Simulation summary

CuSnNS [R-3m] / HSE06 / computed E<sub>g</sub>: 0.00 eV
V<sub>4</sub>Mo<sub>3</sub>Ru [P4/mmm] / PET-OMat-S (machine-learned potential) / C44: 53.37 GPa / Poisson's ratio ν<sub>H</sub> in the Hill approximation: 0.351 / v<sub>L</sub> (polycrystal): 6.118 km/s / polycrystalline shear wave velocity: 2.933 km/s / Θ<sub>D</sub> (elastic): 405.0 K